{"compound": "α-cristobalite SiO₂(101) surface with 4.9 single silanol groups per nm²", "system": "gain peak (mostly the Si-O stretch of O bonded to Hf and Si) in the infrared difference spectrum (after less before, reacting groups only, field normal to the surface, 20 cm-1 line width) of the step O-H* + Hf(OiPr)4 → O-Hf(OiPr)3* + iPrOH, 1.6 nm² cell", "method": "r2SCAN+rVV10", "remark": "such values missed their lab check in r2SCAN+rVV10; the product may have lower forms", "harmonic frequency [1/cm]": 1064}
{"compound": "amorphous InGaZnO4 with 6.9 OH per nm²", "system": "band of the symmetric Si-O stretch of O bonded to Ga and Si (mixed with the Ga-O stretch of O bonded to Ga and Si; one mode per cell) at the reacting site after the step O-H* + O-SiH2(NEt2)* → (O)2SiH2* + HNEt2 (earlier: SiH2(NEt2)2 binds at O-H and loses NEt2 as HNEt2), 1.2 nm² cell", "method": "DFT-PBEsol", "remark": "such values missed their lab check in r2SCAN+rVV10; one small patch, and a learned potential made the glass; the product may have lower forms", "harmonic frequency [1/cm]": 928}
{"compound": "hexagonal lanthanum oxide", "system": "pair made of fluorine substituting for oxygen and silicon substituting for lanthanum, charge 0, at a 4-fold site of O, C1 but nearly Cs symmetry, local vibrational mode: the highest of 2", "method": "RPBE at r2SCAN's lattice", "remark": "its lab check passed, but had no case like this", "harmonic vibrational frequency [1/cm]": 639}
{"compound": "clean Ir(111) surface", "system": "band of the antisymmetric C-H stretch of CH3 bonded to Ir (2 modes per cell) at the reacting site after the step SiMe3* → SiMe2* + Me* (earlier: SiMe3(NMe2) dissociates at its bond to NMe2), 1.0 nm² cell", "method": "r2SCAN+rVV10", "remark": "such values missed their lab check in r2SCAN+rVV10; the product may have lower forms", "intensity-weighted average harmonic wavenumber [1/cm]": 3092, "band position with Morse anharmonic correction [1/cm]": 2958, "harmonic wavenumber with deuterium substituted for hydrogen [1/cm]": 2290}
{"compound": "amorphous Al₂O₃ slab bearing 7.2 OH per square nanometer of surface", "system": "band of the bend of OH bonded to two Al (the 3rd highest in wavenumber of 4 such; one mode per cell) at the reacting site after the step O-H* + HfCl4 → O-HfCl3* + HCl, 1.1 nm² cell", "method": "rev-vdW-DF2", "remark": "such values missed their lab check in r2SCAN+rVV10; one small patch, and a learned potential made the glass; other bonds also changed, which the equation doesn't show; the product may have lower forms", "harmonic frequency [1/cm]": 892}
{"compound": "clean Ru(0001) surface", "system": "band of the symmetric Pt-C stretch of CH3 bonded to Pt (one mode per cell) at the reacting site after the step Pt(MeCp)Me3 → C9H15Pt* + H* (Pt(MeCp)Me3 dissociates at a C-H bond of the ring's methyl), 1.0 nm² cell", "method": "DFT-PBEsol", "remark": "such values missed their lab check in r2SCAN+rVV10; the product may have lower forms", "harmonic frequency [1/cm]": 571}
{"compound": "(0001) surface of β-Si₃N₄ bearing 6.0 NH₂ and 6.0 NH per square nanometer", "system": "band of the scissor of NH2 bonded to Si (2 modes per cell) at the reacting site after the step N-H* + Si(nPr)(OMe)3 → N-Si(nPr)(OMe)2* + MeOH, 1.5 nm² cell", "method": "DFT-PBEsol", "remark": "such values missed their lab check in r2SCAN+rVV10; the product may have lower forms", "intensity-weighted average harmonic wavenumber [1/cm]": 1440}
{"compound": "hydroxylated monoclinic HfO2(-111), with 2.3 terminal OH and 2.3 bridging OH per nm²", "system": "band of the Hf-O stretch of O bonded to two Hf (mixed with the antisymmetric Hf-O stretch of O bonded to four Hf; one mode per cell) at the reacting site after the step O-H* + Hf(OMe)4 → O-Hf(OMe)3* + MeOH, 1.3 nm² cell", "method": "rev-vdW-DF2", "remark": "such values missed their lab check in r2SCAN+rVV10; the product may have lower forms", "harmonic frequency [1/cm]": 529}
{"compound": "clean Mo(110) surface", "system": "gain peak (mostly the C-H stretch of CH bonded to two C and O) in the infrared difference spectrum (after less before, reacting groups only, field normal to the surface, 20 cm-1 line width) of the step AlMe2(OiPr) → AlMe(OiPr)* + Me*, 1.1 nm² cell", "method": "r2SCAN+rVV10", "remark": "such values missed their lab check in r2SCAN+rVV10; the product may have lower forms", "harmonic frequency [1/cm]": 2768}
{"compound": "TiN(111), with a full layer of O in the places of the next N, and H on one O in three", "system": "band of the rock of CH3 bonded to Si (the highest in wavenumber of 3 such; 3 modes per cell) at the reacting site after the step O-H* + SiMe3(NMe2) → O-SiMe3* + HNMe2, 0.9 nm² cell", "method": "r2SCAN+rVV10", "remark": "such values missed their lab check in r2SCAN+rVV10; an idealized termination; the product may have lower forms", "intensity-weighted average harmonic wavenumber [1/cm]": 868, "harmonic wavenumber with deuterium substituted for hydrogen [1/cm]": 695}
{"compound": "Ga₂O₃(010) (β phase, hydroxylated, terminal OH 5.8/nm², bridging OH 5.8/nm²)", "system": "band of the Ga-O stretch of OH bonded to Ga (mixed with the antisymmetric Ga-O stretch of OH bonded to two Ga; the 3rd highest in wavenumber of 3 such; 2 modes per cell), 1.4 nm² cell", "method": "r2SCAN+rVV10", "remark": "such values missed their lab check in r2SCAN+rVV10; noisy force constants", "intensity-weighted average harmonic wavenumber [1/cm]": 504, "harmonic wavenumber with deuterium substituted for hydrogen [1/cm]": 492}
{"compound": "zinc-blende InP", "space_group": "F-43m", "system": "N on P's site next to Si on In's site, charge +1, C3v symmetry, local vibrational mode: the 2nd highest of 6, 2-fold degenerate", "method": "RPBE at r2SCAN's lattice", "vibrational wavenumber in the harmonic approximation using a cell with 64 sites and a single k point [1/cm]": 403}